First-principles data

PET-OMAD-S (machine-learned potential) gives trigonal SiGe (11-20) (P-3m1) (H-capped slab of thickness 4.0 Å) a surface energy γ relative to the bulk crystal and gas-phase H2 of 0.218 J m⁻².
PBE predicts that R8 Ge (11-20) (H-capped slab of thickness 12.5 Å) has a surface energy γ relative to the bulk crystal and gas-phase H2 of 0.478 J m⁻².